First-principles data

Calculations on KSrCeSbO6 in R3 with r2SCAN+rVV10 yield a net moment of 0.0 μB/atom.
Calculations on SrAg2GeSe4 in I222 with r2SCAN+rVV10 yield a net moment of 0.0 μB/atom.
Calculations on ZrNI in P42/nmc with r2SCAN+rVV10 yield a net moment of 0.0 μB/atom.
Calculations on Bi2Ge2TeSe4 in P-3m1 with r2SCAN+rVV10 yield a net moment of 0.0 μB/atom.
With r2SCAN, we obtain for BaNb2Si3O12 in P213 a net moment of 0.0 μB/atom.
Calculations on Na2Zn3As2Te in P63mc with r2SCAN yield a net moment of 0.0 μB/atom.
With optB86b-vdW, we obtain for 1T-TiS2 in P-3m1 a net moment of 0.0 μB/atom.
With r2SCAN+rVV10, we obtain for BeS in P63mc a net moment of 0.0 μB/atom.